Within r2SCAN, orthorhombic KBa2Mn2As3 in Cmcm is found to have a formation energy of -0.9 eV/atom.